Calculated properties

[MACE-MPA-0 (machine-learned potential)] CaSrTi2O6 (Pmm2): formation energy = -3.3 eV/atom
[SevenNet-0 (machine-learned potential)] Pb2CeWS6 (P4/mmm): formation energy = -0.6 eV/atom
[MACE-MPA-0+D3(BJ) (machine-learned potential)] InScAl2S6 (Cm): formation energy = -1.2 eV/atom
[optB88-vdW] YAlGa2N4 (R3m) (remark: doubtful: it includes the strain energy of another functional's geometry): formation energy = -0.8 eV/atom
[SevenNet-0+D3(BJ) (machine-learned potential)] Sb2Se3 (C2/m): formation energy = -0.3 eV/atom [experiment: Sb2Se3 (Pnma): formation enthalpy = -128.7 kJ/mol (298.15 K, weighted average of two determinations, calorimetry)]
[MACE-MPA-0+D3(BJ) (machine-learned potential)] BaAl2PbO6 (I-42m): formation energy = -2.4 eV/atom
[rev-vdW-DF2] Ti2SeTe3 (P21/m): formation energy = -0.8 eV/atom
[MACE-MPA-0+D3(BJ) (machine-learned potential)] AsNbO4 (Pnna): formation energy = -2.1 eV/atom
[PBE] InGaSb2 (Cm): formation energy = -0.1 eV/atom
[SevenNet-0 (machine-learned potential)] PbAl2TiO6 (I-42m): formation energy = -2.4 eV/atom
[AM05] PbCuHfO4 (I4mm): formation energy = -1.9 eV/atom
[PBE] CdZn3O4 (I-42m) (remark: doubtful: it includes the strain energy of another functional's geometry): formation energy = -1.3 eV/atom
[LDA] CuScO2 (copper scandium oxide) (R3m): formation energy = -2.4 eV/atom
[LDA] CuCo2GaO4 (C2/m): formation energy = -1.2 eV/atom
[LAK] alpha-beryllium sulfate: formation energy = -2.1 eV/atom [experiment: formation enthalpy = -288.05 kcal/mol, or -2.0818 eV/atom (α, 298 K)]
[PBEsol] Ga2PBr (P4/mmm): formation energy = 0.1 eV/atom
[vdW-DF-cx] ScInGeS (P3m1): formation energy = -0.8 eV/atom
[r²SCAN] GaAlAs2 (Cm) (remark: doubtful: it includes the strain energy of another functional's geometry): formation energy = -0.5 eV/atom
[LDA] Hf3Ta2 (P3m1) (remark: doubtful: it includes the strain energy of another functional's geometry): formation energy = 0.2 eV/atom
[PBEsol] CoPdSi2 (P2_1): formation energy = -0.5 eV/atom
[MACE-MPA-0+D3(BJ) (machine-learned potential)] NaTaS3 (R3c): formation energy = -1.0 eV/atom
[r2SCAN+rVV10] TiMo4Te6Se4 (P3m1) (remark: doubtful: it includes the strain energy of another functional's geometry): formation energy = -0.4 eV/atom
[LDA] In2GeSiO7 (Cm): formation energy = -2.2 eV/atom
[PBEsol] ReMoO6 (P4/mmm): formation energy = -1.9 eV/atom